Calculated properties

- gaseous PCl2(NEt2), name: dichloro(diethylamino)phosphine: G0W0@ωB97X-D3(BJ)//ωB97X-D3(BJ) binding energy of occupied level 13, counted from the highest, with levels of like energy grouped 16.7 eV, binding energy of occupied level 14, counted from the highest, with levels of like energy grouped 16.8 eV, binding energy of occupied level 15, counted from the highest, with levels of like energy grouped 18.5 eV
- gaseous RuF2Cl2, name: dichlorodifluororuthenium: G0W0@ωB97X-D3(BJ)//ωB97X-D3(BJ) (remark: not checked against measurements; a ground state's spin is unsure) binding energy of occupied level 13, counted from the highest, with levels of like energy grouped 14.6 eV, binding energy of occupied level 14, counted from the highest, with levels of like energy grouped 14.7 eV, binding energy of occupied level 15, counted from the highest, with levels of like energy grouped 14.8 eV, binding energy of occupied level 16, counted from the highest, with levels of like energy grouped 15.0 eV, binding energy of occupied level 17, counted from the highest, with levels of like energy grouped 15.1 eV, binding energy of occupied level 18, counted from the highest, with levels of like energy grouped 15.5 eV
- gaseous CH3CHF, name: 1-fluoroethyl radical: G0W0@ωB97X-D3(BJ)//ωB97X-D3(BJ) (remark: not checked against measurements) binding energy of occupied level 13, counted from the highest, with levels of like energy grouped 37.9 eV
- gaseous Ru(allyl)(CO), name: (allyl)(carbonyl)ruthenium: G0W0@ωB97X-D3(BJ)//ωB97X-D3(BJ) (remark: not checked against measurements) binding energy of occupied level 13, counted from the highest, with levels of like energy grouped 14.8 eV, binding energy of occupied level 14, counted from the highest, with levels of like energy grouped 14.8 eV, binding energy of occupied level 15, counted from the highest, with levels of like energy grouped 16.4 eV, binding energy of occupied level 16, counted from the highest, with levels of like energy grouped 18.0 eV, binding energy of occupied level 17, counted from the highest, with levels of like energy grouped 18.8 eV, binding energy of occupied level 18, counted from the highest, with levels of like energy grouped 21.7 eV